DFT results

[HSE06] trigonal MgPbS₃Sn [P3m1, no. 156], (112̄0) facet, 7.9 Å thick layer: IP = 5.1 eV
[rVV10] triclinic CaF₁₂Sb₂ [P1̄, no. 2], 2D sheet, 1L: IP = 10.8 eV
[r2SCAN+D3(BJ)] rhombohedral As₄Ga₄InN [R3m, no. 160], (112̄0) facet, 5.9 Å thick layer: IP = 5.3 eV
[rev-vdW-DF2] hexagonal Ge₅Si [P6̄2m, no. 189], (101̄0) facet, 11.9 Å slab, dangling bonds saturated with H: IP = 4.5 eV
[vdW-DF2] BaVAs2O8 [C2/m], (100) surface, 8.2 Å film: IP = 6.9 eV
[PBEsol] monoclinic Bi₂Ge₂Se₅ [Cm, no. 8], (010) facet, 11.5 Å thick layer: IP = 4.5 eV
[HSE06] O₆SbScSr₂, slab cut parallel to the (010) plane, ≈11 Å thick, O → Se substitution at the outermost O sites: IP = 6.5 eV
[r2SCAN] rhombohedral La₂NiO₆Zn [R3̄, no. 148], (112̄0) facet, 8.2 Å thick layer: IP = 6.3 eV
[vdW-DF2] BeHgZn2S4 [R3m], (11-20) surface, 3.8 Å film: IP = 6.5 eV
[HSE06] CsCl-type CsH, (110) facet, 13.1 Å thick layer: IP = 3.4 eV
[r2SCAN] monoclinic Pb₄S₂Se₃Sn [Cm, no. 8], (010) facet, 4.2 Å thick layer: IP = 4.8 eV
[r2SCAN+D3(BJ)] tetragonal AlGa₂NP₂ [I4̄m2, no. 119], (100) facet, 3.6 Å thick layer: IP = 5.4 eV
[r2SCAN] In3AlO6 [P-6m2], (11-20) surface, 6.8 Å film: IP = 6.2 eV
[r2SCAN+rVV10] monoclinic AlAsCa₂Ge [P2₁/m, no. 11], (010) facet, 8.5 Å thick layer: IP = 3.7 eV
[mTASK] rhombohedral FrLuS₂ [R3̄m, no. 166], (112̄0) facet, 7.9 Å thick layer: IP = 4.1 eV
[HSE06] orthorhombic Ba₂CdP₂ [Cmc2₁, no. 36], (100) facet, 8.9 Å thick layer: IP = 3.5 eV